First-principles data

With PBEsol, we obtain for a (100)-oriented surface of RhNiAs (rhodium nickel arsenide) in P4/nmm, no. 129 (film 7.1 angstroms in thickness) an average DOS within approximately ±0.2 eV of the Fermi level of 0.599 states/eV per atom.
With LDA, we obtain for the B27 TiSi(100) surface (film 9.7 angstroms in thickness) an average DOS within approximately ±0.2 eV of the Fermi level of 0.554 states/eV per atom.